First-principles data

Crystal, Symmetry, System, Method, Remark, Result, expt.
Ge3Sn3N8, C2, -, GGA-PBEsol, -, formation energy 0.09 eV/atom, -
Ta2NbP3, C2, "Ti substituting for Ta (site 1 of 2), 1 in 10", GGA-PBEsol, -, ΔE_sub -0.08 eV, -
trigonal Hf2ZrSe3Te3, "P3m1, #156", -, r2SCAN+D3(BJ), -, unit-cell edge length a 3.848 Å; lattice parameter c 19.53 Å, -
InGaS2, -, "Ga_In^0 in a sheet, 36-atom cell", HSE, -, computed largest gap near E_F 2.684 eV; computed ε(lowest unoccupied) − ε(highest occupied) 2.684 eV, -
Cd, I4/mmm, "(110) surface, 13.6 Å film", r2SCAN+rVV10, -, "near-Fermi-level density of states (DOS, window half-width ≈ 0.2 eV) 0.295 states/eV per atom", -
orthorhombic Hf4CN3, "Cmmm, #65", "V_N^0 (site 1 of 2), 32-atom cell, from the pure elements", PET-MAD-S 1.6 (machine-learned potential), -, E_f 3.39 eV, -
CuSnO2, Pm, "neutral Sn vacancy (site 3 of 3), 24-atom cell", DFT-LDA, -, "avg. 1NN radial relaxation around the defect (+ outward, − inward) 0.129 Å; maximum displacement of a host atom from its unrelaxed position 0.316 Å", -
Ga3AlO6, Cm, "neutral O vacancy (site 2 of 6), 30-atom cell, from the pure elements", GGA-PBE, doubtful: it includes the strain energy of another functional's geometry, E_f 3.43 eV, -
triclinic Ge11Si, "P1, #1", "Al_Ge (site 3 of 11), 1 in 22", GGA-PBE, doubtful: it includes the strain energy of another functional's geometry, ΔE_sub 0.22 eV, -
cubic perovskite BaZrO3, -, "V_Ba^0, 40-atom cell, from the pure elements", PET-OMat-S+D3(BJ) (machine-learned potential), -, E_f 8.57 eV, -
trigonal Ge5Si7, "P3m1, #156", "Ge_Si^0 (site 4 of 7), 48-atom cell", GGA-PBE, -, "avg. 1NN radial relaxation around the defect (+ outward, − inward) 0.038 Å; maximum displacement of a host atom from its unrelaxed position 0.047 Å", -
trigonal CdZnSSe, "P3m1, #156", "(11-20) face, 8.2 Å film", GGA-PBE, -, ionization energy 5.99 eV, -
MgO, -, "(001) film, about 8 Å thick", GLLB-SC, -, "computed direct gap E_g,dir 7.981 eV", -
monoclinic InGaSSe, "Cm, #8", "sheet, 1 layer", r2SCAN+D3(BJ), -, energy of cleavage 0.25 J m-2, -
monoclinic Sc3In2N5, "C2/m, #12", -, GGA-PBEsol, -, bulk elastic modulus 198 GPa, -
hexagonal HfNi2Sb, "P6_3/mmc, #194", "(10-10) face, 10.8 Å film", r²SCAN, -, surface formation energy 2.20 J m-2, -
tetragonal SnGeO4, "I-4m2, #119", "(100) face, 7.8 Å film", GGA-PBEsol, -, E_vac − E_CBM 5.24 eV, -
CuPt-ordered In2SbAs, -, "(11-20) face, 4.5 Å film", RPBE, -, ionization energy 4.79 eV, -
monoclinic Ag3Cu3Sn2, "Pm, #6", "Ni_Ag (site 2 of 3), 16.7% Ni", optB88-vdW, -, "near-Fermi-level density of states (DOS, window half-width ≈ 0.4 eV) 0.282 states/eV per atom", -
BN, Fmm2, "sheet, 1 layer", HSE06@PBE, -, computed energy gap 5.65 eV, "BN (hexagonal, P63/mmc): band gap 5.9 eV (monolayer, 298 K, approximate value)"
WNbS3Te, P3m1, "neutral S vacancy (site 2 of 3), 24-atom cell", DFT-LDA, doubtful, "near-Fermi-level density of states (DOS, window half-width ≈ 0.4 eV) 0.600 states/eV per atom", -
tetragonal LaAlO3, "I4/mcm, #140", "V_La^0, 40-atom cell, from the pure elements", PET-OMat-S (machine-learned potential), -, E_f 11.77 eV, -
rhombohedral BaNi2Bi2O8, "R-3, #148", -, GGA-PBE, -, volume 17.1 A^3/atom, -
monoclinic RuNiPtAl3, "C2/m, #12", -, SCAN, doubtful: it includes the strain energy of another functional's geometry, mixing energy relative to RuNi2Al3 and RuPt2Al3 in the Cmmm structure -5.574 meV per atom, -
orthorhombic Pt5NiSi3, "Amm2, #38", "(010) face, 16.9 Å film", GGA-PBEsol, -, mean nearest-neighbour distance 2.385 Å; slab thickness between the outermost nuclei 15.23 Å; minimum interatomic distance 2.286 Å, -
hexagonal ReB2, -, "(10-10) face, 10.0 Å film", GGA-PBE, doubtful: it includes the strain energy of another functional's geometry, surface formation energy 3.42 J m-2, -
RbCuO, I4/mmm, "N substituting for O, 25% N", PBE0, -, computed ε(lowest unoccupied) − ε(highest occupied) 2.634 eV; total spin moment per cell 1 μ_B; maximum local spin moment 0.456 μ_B, -
trigonal Te, -, "Sb_Te, 3.7% Sb", GGA-PBEsol, -, computed ε(lowest unoccupied) − ε(highest occupied) 0.000 eV, -
hexagonal RuSi, "P-6m2, #187", -, AM05, -, "near-Fermi-level density of states (DOS, window half-width ≈ 0.4 eV) 0.562 states/eV per atom", -
baddeleyite (ZrO2), -, "(100) face, 10.1 Å film", PBE0@PBE, -, ionization energy 8.82 eV, -
orthorhombic Cs2SnGeBr4Cl2, "Pmmm, #47", -, PBE+D3, -, volume 35.8 A^3/atom, -
orthorhombic Ga5As4Sb, "Imm2, #44", -, GGA-PBEsol, without LO-TO splitting, highest Γ-point phonon frequency 266 cm⁻¹, -